First-principles data

Formula, Theory, Work of separation (WoS) [J/m^2], Shortest film–substrate distance [Å], Interface dipole [eV]
P-4m2 Ga2AsP(112) [zincblende (110)] on F-43m ZrCoBi(110), r2SCAN+rVV10, 1.55, 2.34, 0.858